{"formula": "isolated system of one neutral magnesium atom and one neutral lead atom", "case": "most stable electronic state found, E = 0 for the dissociated atoms", "xc": "scalar-relativistic Hartree-Fock", "remark": "not checked against measurements", "interaction energy ΔE_int at 0.6 Å [eV]": 834.1, "interaction energy ΔE_int at 0.7 Å [eV]": 503.1, "interaction energy ΔE_int at 0.8 Å [eV]": 319.7, "interaction energy ΔE_int at 0.9 Å [eV]": 207.0}
{"formula": "bare Cu(111)", "case": "reaction [C6H5N]H* + RuO4 → [C6H5N]ORuO2(OH)* at a full inhibitor layer of aniline (bound by aniline → C6H6N* + ½ H2; 5.4 per nm²), 1.48 nm² cell, gas at 10 Pa", "xc": "transition-state theory on rev-vdW-DF2//r2SCAN+rVV10", "remark": "not checked against measurements; with estimated vibrations", "log10 of the net turnover frequency in s⁻¹ at 150 °C, neglecting competing reactions": -1.6, "log10 of the net turnover frequency in s⁻¹ at 250 °C, neglecting competing reactions": -1.6, "log10 of the net turnover frequency in s⁻¹ at 350 °C, neglecting competing reactions": -3.1}
{"formula": "amorphous Si2N2O network", "case": "one He atom", "xc": "PBE0-D3(BJ) on r2SCAN+rVV10 geometries", "remark": "not checked against measurements; a learned potential made the glass", "incorporation energy at the lowest-energy site (relative to the isolated gas species, negative if bound, median of 5 supercells) [eV]": 0.00}
{"formula": "amorphous Al2O3 surface bearing 7.2 OH groups per nm²", "case": "reaction O-H* + Hf(NMe2)4 → O-Hf(NMe2)3* + HNMe2 (Hf(NMe2)4 = tetrakis(dimethylamido)hafnium) at a full inhibitor layer of acetic acid (bound by AcOH + OH* → C2H3O2* + H2O; 5.4 per nm²), less one molecule per cell,, 1.11 nm² periodic slab model", "xc": "ωB97M-V//r2SCAN+rVV10", "remark": "not checked against measurements; from a constrained structure, not a true saddle; one patch of a glass that a learned potential made; the reference layer relaxed to a lower form; the slab has a lower form", "E_TS − E(separated reactants) [eV]": 0.90, "activation barrier from the adsorbed state [eV]": 2.00}
{"formula": "SiHF2 adsorbed on the Mo (111) facet", "xc": "rev-vdW-DF2", "d(F_ads–Mo_surf), shortest [Å]": 2.35, "d(Si_ads–Mo_surf), shortest [Å]": 2.47, "d(H_ads–Mo_surf), shortest [Å]": 1.93, "F–Si bond length in the adsorbate [Å]": 1.71, "Si–H bond length in the adsorbate [Å]": 1.63}
{"formula": "thermal ALD of IrAl on Al/Ir-terminated IrAl(110) from IrCp(CO)2, then Al(C2H5)3", "case": "doses: 10 Pa for 2 s then 100 Pa for 10 s, with 5 s purges", "xc": "a mean-field microkinetic model on optB88-vdW//rev-vdW-DF2 (worse than guessing on published processes)", "remark": "this model missed its lab check; the model has no sink for the precursor's carbon, so any that stays limits growth; no growth of IrAl, with solid C favoured; that may be false, as this functional puts deposition too far uphill", "net Al GPC at 100 °C [atoms/nm²]": 0.00, "net Ir GPC at 100 °C [atoms/nm²]": 0.00}
{"formula": "bare Rh(111) surface", "case": "surface Rh atom (bonded to 9 Rh, and to Cl of the adsorbate; 0.1 Å above the adsorbate-free surface's top heavy atom) beside intact adsorbed SiMe3Cl, 1.01 nm⁻² coverage", "xc": "r2SCAN+rVV10", "remark": "at best metastable, as a reacted form is lower", "shortest Rh–Rh bond length [Å]": 2.69, "maximum Rh–Rh bond length [Å]": 2.71, "Rh–Cl(ads) bond length [Å]": 2.49}
{"formula": "rock-salt HfN", "sg": "Fm-3m", "xc": "HSE", "remark": "not checked against measurements", "ρ₀λ product (constant mean free path approximation) [×10⁻¹⁶ Ω m²]": 6.61}